Simulation summary

Within Meep, on r²SCAN with the gap of HSE06, Ga2BiSb2 (Cmc21) is found to have a wire-grid polarizer extinction ratio at 365 nm of 43.8 dB and a wire-grid transmittance T at λ = 365 nm of 61 %.
Within HSE06, ScC2O4N2H4F (P4/n) is found to have a magnetic moment of 0.00 μB per atom.
Within r²SCAN, from the optical spectrum, LiMgO (P-3m1) is found to have a Drude plasma energy ħω_p of 3.16 eV.
Pr2Zn4AsSe3S2 (R3m) was studied in PBEsol, where its bulk modulus equals 70 GPa.